- Ti2NbZn (space group Fm-3m): r²SCAN theoretical electronic band gap 0.00 eV
- Zn4SSeTe2 (space group P3m1): Stillinger-Weber (force field) atomic volume 24.9 Å³/atom
- Os (space group P63/mmc): r²SCAN (remark: doubtful) N(E) within ~0.4 eV of E_F 0.554 states/eV per atom
- CeNI (space group No. 129): r2SCANh theoretical electronic band gap 1.96 eV
- NaO2Cl (space group No. 15), +0.5% axial strain in the [001] direction: GGA-PBEsol softest optical mode frequency at q = 0 (negative if unstable) 65.55 cm^-1, mean high-frequency relative permittivity 2.680, n_∞ (orientational average) 1.637
- ZnInGaSe2STe (space group No. 1): GGA-PBEsol enthalpy of formation -0.54 eV/atom
- TiGeO4 (space group I-4m2): PET-OMAD-S (machine-learned potential) bulk modulus K 189 GPa
- YSc3Cu4Si4 (space group No. 12): GGA-PBEsol S-wave velocity of the polycrystalline material 3.502 km/s, Debye temperature Θ_D from the average sound velocity 459.5 K